First-principles data

crystal, space group, system, functional, remark, result, lab value
rocksalt NNb, -, -, r2SCAN+rVV10, -, enthalpy of formation -1.19 eV/atom, NNb (hexagonal): formation enthalpy -56.8 kcal/mol
Cd2MgSe4Zn, No. 82, -, a search for surface states (r2SCAN), may differ on a face or cut of like energy, calculated extension of empty surface states into the gap from the conduction band edge 0.00 eV; calculated intrusion of filled surface bands into the bulk gap 0.00 eV; calculated energy range of the band gap covered by surface states 0.00 eV, -
LiMgZr, No. 164, -, r2SCAN, -, mass density 2.98 g cm⁻³; energy relative to competing phases 72 meV/atom; crystal binding energy relative to isolated atoms 2.96 eV/atom; electronic density of states at the Fermi level N(EF) 0.74 per eV per atom, -
Sb8Te3, R-3m, -, r2SCAN+rVV10, -, enthalpy of formation -0.06 eV/atom, -
Co17Ni12, No. 217, -, r2SCAN, -, mass density 9.01 g cm⁻³; energy relative to competing phases 100 meV/atom; crystal binding energy relative to isolated atoms 4.62 eV/atom; electronic density of states at the Fermi level N(EF) 0.87 per eV per atom, -
Ba3Pb2S7, P21/c, (001) surface, r2SCAN+rVV10, -, IP 4.65 eV, -
O32Ti7V16Zr, No. 121, -, r2SCAN+U, -, mass density 4.66 g cm⁻³; energy relative to competing phases 10 meV/atom, -
CuNi2(0001) surface, No. 164, -, the study of adsorption in HSE06 (starting from r2SCAN's structures), -, Ead of C using HSE06 3.536 eV; HSE06 adsorption energy of CH3 0.78 eV; HSE06 adsorption energy of C relative to that of CH3 2.75 eV, -
Al3Pd7, No. 12, -, r2SCAN, -, mass density 9.51 g cm⁻³; energy relative to competing phases 1 meV/atom; crystal binding energy relative to isolated atoms 4.71 eV/atom; electronic density of states at the Fermi level N(EF) 0.29 per eV per atom, -
CMg4Sc2, No. 166, -, r2SCAN, the magnetic order is undecided, maximum magnetic moment on an individual atom 0.11 μB; μ_0M_s 0.06 T; abs(P(EF)) 7 %, -
Te3ThTl2, No. 12, -, r2SCAN+rVV10, -, incompressibility 31 GPa, -
M-NbO4Y, -, -, HSE06, -, calculated direct gap Eg^dir 5.38 eV, optical gap 4.4 eV (luminescence excitation spectrum)
Bi4Pt3Se2, No. 157, -, r2SCAN+rVV10, -, net spin moment 0.00 μ_B/atom, -
FTeY, No. 63, -, HSE06, -, calculated direct gap Eg^dir 2.73 eV; calculated Eg (with SOC) 2.04 eV, -
CuP2SbTe6, No. 148, -, r2SCAN+rVV10, -, shear modulus 13 GPa; Young's modulus 32 GPa, -
AuBiPd2, No. 225, -, r2SCAN+rVV10, -, mass density 14.33 g cm⁻³; energy relative to competing phases 19 meV/atom; crystal binding energy relative to isolated atoms 4.02 eV/atom; electronic density of states at the Fermi level N(EF) 0.32 per eV per atom, -
As3Ca2Mg2Ni, No. 194, -, r2SCAN, -, shear modulus 41 GPa; Young's modulus 100 GPa, -
SnTa2W(112) surface, No. 131, -, r2SCAN, -, E_surf 2.51 J m-2, -
BiGdS3, No. 161, -, r2SCAN+rVV10, the magnetic order is undecided, maximum magnetic moment on an individual atom 6.96 μB; μ_0M_s 0.00 T; energetic preference for ferromagnetism over the lowest-lying alternative ordering 0.0 meV per magnetic atom, -
Ba5Ir4MgO18, No. 1, -, HSE06, -, calculated direct gap Eg^dir 2.20 eV, -
MgCd3Te4, P-43m, interstitial Ni, r2SCAN, -, binding energy Eb of one inserted Ni atom -1.92 eV; relaxation volume of one Ni interstitial 4.0 Å^3; change in total magnetization of the cell upon insertion of one Ni atom 0.00 μB, -
O6Sr3W, No. 14, -, HSE06, -, calculated direct gap Eg^dir 4.79 eV; calculated Eg (with SOC) 4.56 eV; mass density 6.13 g cm⁻³; energy relative to competing phases -35 meV/atom, -
Ag2In2SiS6, Cc, -, DD-r2SCANH with spin-orbit coupling, -, "smallest vertical gap relative to the band gap Eg, both from DD-r2SCANH 0.00 eV", -
Li2Pb2S3, No. 12, -, G0W0 with spin-orbit coupling, -, calculated band gap Eg 1.35 eV, -
CuS4Y5, No. 12, "neutral vacant Y site (Va_Y), Y-rich", r2SCAN, -, formation energy 1.86 eV, -
SrYF5, C2/c, -, r2SCAN, -, incompressibility 83 GPa, -
Mg3Ni2Si2, Immm, -, r2SCAN, -, enthalpy of formation -0.16 eV/atom, -
Al2MgSe4, No. 166, Al self-interstitial (Al_i), a hydrogen-like model (on r2SCAN+rVV10's band mass), a hydrogen-like estimate, DD-RSH-CAM donor transition level below the conduction band minimum 0.04 eV, -
Co3Mo2Si Laves phase(21-30) surface, -, spin-restricted, PBEsol, -, E_surf 3.23 J m-2, -
Bi2Sc3Te, No. 12, -, r2SCAN+rVV10, -, elongation of the Wulff polyhedron 1; equilibrium crystal shape (ECS) flatness 1; mean specific surface energy of the Wulff polyhedron 0.59 J m-2; 5 nm particle formation energy -0.876 eV/atom; equilibrium morphology sphericity 0.81, -
L10 PdZn(101) surface, -, -, r2SCAN, "on (101), S next to Zn, H to Pd", final-state energy for H2S dissociation onto adjacent sites (r2SCAN) -0.65 eV, -
BaGaN, No. 12, -, r2SCANh, -, V/N 23.6 Å³/atom, -